Simulation summary

| Formula | Space group | System | Method | Remark | Result |
|---|---|---|---|---|---|
| WSSe | R3m | ultrathin sheet, 5L | PBEsol+D3(BJ)-ATM | doubtful | work function 3.34 eV |
| C40 VSi2 | P6222 | - | PBEsol | - | near-Fermi-level density of states (DOS, window half-width ≈ 0.2 eV) 0.576 states/eV per atom |
| MgZnO₂ | C2/m | (010) facet, 4.5 Å thick film | HSE06 | doubtful: the step to a band edge, which was taken from another method's bands, may not hold here | VBM depth below vacuum 5.19 eV |
| Ga2NP | R3m | C substituting for N, 1 in 7 | PBEsol | - | ΔE_sub 1.51 eV |